Computed values

Q: What does r²SCAN+rVV10 give for the reaction Si-H* + MoOCl4 → Si-Cl* + MoHOCl3 on α-cristobalite SiO2(101) with 4.9 Si-H per nm² (1.63 nm² cell) (remark: this method missed its lab check on barriers)?
A: The ΔE‡ (from the adsorbed state) is 1.12 eV and the ΔE_TS (vs. separated reactants) is 0.61 eV.